DFT results

Li2FeO3 (space group No. 15) by r2SCAN+U → density 3.92 g/cc
NaSi6 (space group Cmcm) by r²SCAN → computed E_gap 0.00 eV
Pb2Th5O12 (space group No. 12) by r²SCAN → formation energy -3.52 eV atom⁻¹
NaLiZn2N2 (space group No. 115) by r²SCAN → density 4.79 g/cc, decomposition energy (negative if stable) 167 meV atom⁻¹, cohesive energy 2.61 eV atom⁻¹
rock-salt LaP (space group Fm-3m) by HSE → computed min. direct gap 0.49 eV
ScUO4 (space group No. 72) by r²SCAN → density 8.12 g/cc, decomposition energy (negative if stable) 13 meV atom⁻¹, cohesive energy 7.15 eV atom⁻¹
KMgP (space group No. 129), start: HSE06 by GW (G₀W₀@HSE06) → computed E_gap 3.04 eV
MgZrCu2 (space group Fm-3m) by GGA-PBE → average volume per atom 16.3 Å³/atom
Th2OsSi3 (space group P6/mmm) by r²SCAN → density 9.89 g/cc, cohesive energy 6.46 eV atom⁻¹, DOS at EF 0.33 per eV per atom
pyrochlore-type WO3 by GGA-PBE → density 5.59 g/cc, decomposition energy (negative if stable) 35 meV atom⁻¹, cohesive energy 6.58 eV atom⁻¹; vs observed: WO3 (P21/c): density 7.27 g/cm³ (X-ray density), cohesive energy 2439.8 kJ/mol, or 6.3217 eV per atom (enthalpy of atomisation at 298.15 K)
AuO (space group No. 88) by r2SCAN+rVV10 → net magnetization 0.00 μB per atom
RbBiF6 (space group No. 225) by DD-r2SCANH with spin-orbit coupling → Eg^dir − Eg (DD-r2SCANH) 0.23 eV
Rh2NbIn (space group No. 225) by r²SCAN → formation energy -0.44 eV atom⁻¹
AgHgSbSe2S (space group No. 36) by r2SCAN with spin-orbit coupling → valence-band-edge spin splitting calculated with r²SCAN 16 meV, r2SCAN Rashba coefficient αR at the valence band maximum 0.32 eV Å, fraction of the valence-band-edge spin texture along a single axis (r2SCAN) 99 %, overall single-axis fraction of the VBM spin texture (r2SCAN) 99 %, r²SCAN spin-splitting energy ΔE at the CBM 38 meV
RbZnP3O9 (space group R32) by DD-r2SCANH with spin-orbit coupling → Eg^dir − Eg (DD-r2SCANH) 0.00 eV
rock-salt PbTe (space group Fm-3m) by r2SCAN+rVV10 → density 8.13 g/cc, decomposition energy (negative if stable) -282 meV atom⁻¹, cohesive energy 3.29 eV atom⁻¹; vs observed: density 8.16 g/cm³ (300 K), cohesive energy 465 kJ/mol (heats of formation)